{"formula": "Zn4CdSeTe4", "sg": "Cm", "case": "neutral zinc-site vacancy (site 1 of 4), 30-atom simulation cell, with respect to the elemental phases", "xc": "SevenNet-l3i5 (machine-learned potential)", "ΔEf [eV]": 1.91}
{"formula": "Mn2Au3Al", "sg": "P4mm", "case": "neutral Al vacancy, 24-atom cell, from the pure elements", "xc": "PBEsol", "ΔEf [eV]": 1.14}
{"formula": "ordered GeS0.25Te0.75", "sg": "Cm", "case": "neutral sulfur-site vacancy (site 1 of 2), 32-atom simulation cell, with respect to the elemental phases", "xc": "MACE-MPA-0 (machine-learned potential)", "ΔEf [eV]": 1.64}
{"formula": "PdMgSrBa", "sg": "R3m", "case": "neutral interstitial hydrogen atom, 28-atom simulation cell, with respect to the elemental phases", "xc": "vdW-DF3-opt1", "remark": "doubtful: it includes the strain energy of another functional's geometry", "ΔEf [eV]": -0.57}
{"formula": "bismuth tungstate (Bi2WO6)", "sg": "P42/mnm", "case": "neutral interstitial hydrogen atom, 36-atom simulation cell, with respect to the elemental phases", "xc": "AM05", "remark": "doubtful: it includes the strain energy of another functional's geometry", "ΔEf [eV]": 2.57}
{"formula": "In4P3Sb", "sg": "R3m", "case": "neutral P vacancy (site 3 of 3), 32-atom cell, from the pure elements", "xc": "optB88-vdW", "remark": "doubtful: it includes the strain energy of another functional's geometry", "ΔEf [eV]": 1.01}
{"formula": "HfLaNO2", "sg": "I212121", "case": "neutral lanthanum-site vacancy, 30-atom simulation cell, with respect to the elemental phases", "xc": "r2SCAN", "ΔEf [eV]": 9.80}
{"formula": "GaK", "sg": "Pnma", "case": "neutral interstitial hydrogen atom, 32-atom cell, Ga-rich growth conditions", "xc": "r2SCAN", "ΔEf [eV]": -0.02}
{"formula": "Cu2MgSrSi2", "sg": "P-3m1", "case": "neutral interstitial hydrogen atom, 24-atom simulation cell, with respect to the elemental phases", "xc": "SevenNet-l3i5 (machine-learned potential)", "ΔEf [eV]": -0.41}
{"formula": "In3VMg2S8", "sg": "R-3m", "case": "neutral native vanadium interstitial, 28-atom simulation cell, with respect to the elemental phases", "xc": "r2SCAN", "ΔEf [eV]": -0.16}
{"formula": "Mn3V2Ta", "sg": "P4/mmm", "case": "neutral manganese-site vacancy (next to 6 Mn, 4 Ta and 4 V), 24-atom simulation cell, with respect to the elemental phases", "xc": "AM05", "remark": "doubtful: it includes the strain energy of another functional's geometry", "ΔEf [eV]": 2.58}
{"formula": "Zn8Zr3Sc", "sg": "P3m1", "case": "neutral scandium antisite on the zirconium site (next to 12 Zn and 4 Zr), 36-atom simulation cell, with respect to the elemental phases", "xc": "r²SCAN+D3(BJ)", "ΔEf [eV]": -0.06}